DFT results

Q: What does r²SCAN+rVV10//rev-vdW-DF2 give for pentane-2,4-dionate on the Rh(211) surface (1.07 nm² cell, acac: acetylacetonate) (remark: not checked against measurements; the slab's lower magnetic state isn't used)?
A: The mean formation energy per adsorbate (0.9 per nm², against CH4(g), H2O(g) and H2(g)) is 3.93 eV, the mean formation energy per adsorbate (1.9 per nm², against CH4(g), H2O(g) and H2(g)) is 4.00 eV, the mean formation energy per adsorbate (2.8 per nm², against CH4(g), H2O(g) and H2(g)) is 4.24 eV, the mean formation energy per adsorbate (3.7 per nm², against CH4(g), H2O(g) and H2(g)) is 4.92 eV and the mean formation energy per adsorbate (4.7 per nm², against CH4(g), H2O(g) and H2(g)) is 5.28 eV.

Task: estimate the PBE0-D3(BJ) result for gaseous Hf(CH3)2Cp2.
Answer: dipole moment 1.90 D, HOMO energy -6.86 eV, calculated HOMO-LUMO gap 6.06 eV, zero-point energy 627.8 kJ/mol and standard entropy at 298 K 491 J/(mol K)